Simulation summary

Q: What does r²SCAN give for Rb2Na2CmO4 [No. 12]?
A: The quadrupole coupling size (Na) is 4.43 MHz and the highest NQR line (Na) is 2.55 MHz.

Q: What does r²SCAN give for AsCaIrO6 [No. 163]?
A: The quadrupole coupling size (As) is 21.3 MHz, the highest NQR line (As) is 10.6 MHz, the field gradient Vzz (O) is -9.02 ×10²¹ V/m², the field gradient's asymmetry (O) is 0.86, the quadrupole coupling size (O) is 5.58 MHz and the highest NQR line (O) is 1.51 MHz.

Task: estimate the r²SCAN result for Ga4InLa2Pd3 [No. 115].
Answer: quadrupole coupling size (In) 135 MHz and highest NQR line (In) 22.4 MHz

Q: What does r²SCAN give for Ca2Au9Bi [R-3m]?
A: The quadrupole coupling size (Bi) is 530 MHz and the highest NQR line (Bi) is 88.3 MHz.

Q: What does r²SCAN give for Ag4Pd2Sr [No. 139]?
A: The quadrupole coupling size (Pd) is 58.4 MHz, the highest NQR line (Pd) is 17.5 MHz, the field gradient Vzz (Ag) is 9.89 ×10²¹ V/m² and the field gradient's asymmetry (Ag) is 0.98.

Task: estimate the r²SCAN result for Mn2Fe4GeSi [P-4m2].
Answer: quadrupole coupling size (Ge) 1.36 MHz, highest NQR line (Ge) 0.227 MHz, field gradient Vzz (Si) -0.19 ×10²¹ V/m² and field gradient's asymmetry (Si) 0.00

Q: What does r²SCAN+rVV10 give for SrZrAs2 [R3m]?
A: The quadrupole coupling size (Zr) is 12.3 MHz and the highest NQR line (Zr) is 3.70 MHz.

Q: What does r²SCAN+rVV10 give for Ce3K3LiS8 [No. 166]?
A: The quadrupole coupling size (Li) is 0.038 MHz, the highest NQR line (Li) is 0.019 MHz, the field gradient Vzz (Ce) is 11.2 ×10²¹ V/m² and the field gradient's asymmetry (Ce) is 0.18.

Task: estimate the r²SCAN+rVV10 result for BBa2BrN2 [No. 166].
Answer: quadrupole coupling size (B) 3.38 MHz, highest NQR line (B) 1.69 MHz, field gradient Vzz (N) -0.75 ×10²¹ V/m², field gradient's asymmetry (N) 0.00, quadrupole coupling size (N) 0.369 MHz and highest NQR line (N) 0.276 MHz

Q: What does r²SCAN give for P14SrZn [No. 62]?
A: The quadrupole coupling size (Zn) is 8.34 MHz and the highest NQR line (Zn) is 2.50 MHz.

Q: What does r²SCAN give for F6Ge2Sr [No. 15]?
A: The quadrupole coupling size (Ge) is 87.9 MHz and the highest NQR line (Ge) is 14.5 MHz.

Task: estimate the r²SCAN result for Cr3LuMg2S8 [No. 166].
Answer: quadrupole coupling size (Mg) 0.886 MHz, highest NQR line (Mg) 0.266 MHz, field gradient Vzz (Cr) 1.57 ×10²¹ V/m², field gradient's asymmetry (Cr) 0.37, quadrupole coupling size (Cr) 5.70 MHz and highest NQR line (Cr) 2.91 MHz

Task: estimate the r²SCAN result for AlC2GaMo4 [No. 187].
Answer: quadrupole coupling size (Al) 14.2 MHz, highest NQR line (Al) 4.26 MHz and field gradient Vzz (C) 0.01 ×10²¹ V/m²

Q: What does r²SCAN give for zircon-type neodymium vanadate?
A: The quadrupole coupling size (O) is 1.22 MHz and the highest NQR line (O) is 0.345 MHz.

Q: What does r²SCAN+rVV10 give for Rb2S4SrZn2 [No. 12]?
A: The quadrupole coupling size (Sr) is 61.2 MHz, the highest NQR line (Sr) is 10.2 MHz, the field gradient Vzz (Zn) is -4.43 ×10²¹ V/m², the field gradient's asymmetry (Zn) is 0.21, the quadrupole coupling size (Zn) is 13.1 MHz and the highest NQR line (Zn) is 3.88 MHz.

Q: What does r²SCAN+rVV10 give for Ba6AsN2Br3 [C2/m]?
A: The quadrupole coupling size (N) is 0.227 MHz and the highest NQR line (N) is 0.176 MHz.

Q: What does r²SCAN give for BMg2Rh2Sr [No. 123]?
A: The quadrupole coupling size (B) is 1.78 MHz and the highest NQR line (B) is 0.891 MHz.

Task: estimate the r²SCAN result for Cr3Cu2HfS8 [No. 53].
Answer: quadrupole coupling size (Hf) 235 MHz and highest NQR line (Hf) 50.4 MHz

Q: What does r²SCAN+rVV10 give for BiGdI2O2 [No. 99]?
A: The quadrupole coupling size (Bi) is 86.0 MHz, the highest NQR line (Bi) is 14.3 MHz, the field gradient Vzz (O) is 3.93 ×10²¹ V/m², the field gradient's asymmetry (O) is 0.96, the quadrupole coupling size (O) is 2.43 MHz and the highest NQR line (O) is 0.647 MHz.

Task: estimate the r²SCAN result for NbNi2V [No. 123].
Answer: quadrupole coupling size (V) 0.843 MHz, highest NQR line (V) 0.181 MHz, field gradient Vzz (Ni) -1.62 ×10²¹ V/m², field gradient's asymmetry (Ni) 0.53, quadrupole coupling size (Ni) 6.36 MHz and highest NQR line (Ni) 3.33 MHz

Q: What does r²SCAN give for MgN2Pa2Sb2 [No. 12]?
A: The quadrupole coupling size (Sb) is 16.1 MHz, the highest NQR line (Sb) is 4.44 MHz, the field gradient Vzz (N) is 1.66 ×10²¹ V/m², the field gradient's asymmetry (N) is 0.07, the quadrupole coupling size (N) is 0.822 MHz and the highest NQR line (N) is 0.631 MHz.

Q: What does r²SCAN give for CoNiPd2 [No. 123]?
A: The quadrupole coupling size (Ni) is 11.4 MHz, the highest NQR line (Ni) is 5.72 MHz, the field gradient Vzz (Pd) is 3.28 ×10²¹ V/m², the field gradient's asymmetry (Pd) is 0.24, the quadrupole coupling size (Pd) is 52.4 MHz and the highest NQR line (Pd) is 15.5 MHz.

Q: What does r²SCAN give for SnTiZr2 [No. 123]?
A: The quadrupole coupling size (Ti) is 15.6 MHz, the highest NQR line (Ti) is 3.34 MHz, the field gradient Vzz (Sn) is -2.15 ×10²¹ V/m² and the field gradient's asymmetry (Sn) is 0.00.

Q: What does r²SCAN give for Al6LaSc [No. 187]?
A: The quadrupole coupling size (Sc) is 2.49 MHz and the highest NQR line (Sc) is 0.533 MHz.

Task: estimate the r²SCAN+rVV10 result for BrI2Ir [No. 12].
Answer: quadrupole coupling size (Br) 314 MHz and highest NQR line (Br) 160 MHz

Task: estimate the r²SCAN result for VAlGe [P3212].
Answer: quadrupole coupling size (Al) 7.37 MHz, highest NQR line (Al) 2.21 MHz, field gradient Vzz (Ge) -6.86 ×10²¹ V/m², field gradient's asymmetry (Ge) 0.22, quadrupole coupling size (Ge) 32.5 MHz and highest NQR line (Ge) 5.40 MHz

Task: estimate the r²SCAN result for AlHf6In2 [No. 189].
Answer: quadrupole coupling size (Al) 5.78 MHz and highest NQR line (Al) 1.74 MHz

Task: estimate the r²SCAN result for GeRh6Sb3Sr [No. 187].
Answer: quadrupole coupling size (Ge) 5.88 MHz, highest NQR line (Ge) 0.979 MHz, field gradient Vzz (Sb) 11.4 ×10²¹ V/m², field gradient's asymmetry (Sb) 0.74, quadrupole coupling size (Sb) 150 MHz and highest NQR line (Sb) 41.5 MHz

Q: What does r²SCAN give for Ga3Hf3Sb3Ti7 [No. 189]?
A: The quadrupole coupling size (Ga) is 20.9 MHz, the highest NQR line (Ga) is 11.5 MHz, the field gradient Vzz (Sb) is 13.1 ×10²¹ V/m², the field gradient's asymmetry (Sb) is 0.51, the quadrupole coupling size (Sb) is 172 MHz and the highest NQR line (Sb) is 49.2 MHz.

Task: estimate the r²SCAN+rVV10 result for AgAmCl6Fr2 [No. 225].
Answer: quadrupole coupling size (Cl) 11.4 MHz and highest NQR line (Cl) 5.72 MHz

Q: What does r²SCAN give for Cr2RuV3 [No. 123]?
A: The quadrupole coupling size (Ru) is 23.3 MHz and the highest NQR line (Ru) is 6.99 MHz.

Task: estimate the r²SCAN result for Ba2GeIn4Sn3 [No. 115].
Answer: quadrupole coupling size (Ge) 48.6 MHz and highest NQR line (Ge) 8.11 MHz